Within r2SCAN meta-GGA, O_S-H_i in 2H-MoS2 (2H polytype, at the measured lattice, charge +1, C3v symmetry, atom: the defect's H, with 1 O as neighbours) is found to have an on-site force constant (stiffest axis, with all other atoms held) of 45.5 eV/Å², an on-site force constant (middle axis, with all other atoms held) of 2.05 eV/Å², an on-site force constant (softest axis, with all other atoms held) of 2.05 eV/Å² and a harmonic zero-point energy with H less that with D of 88 meV.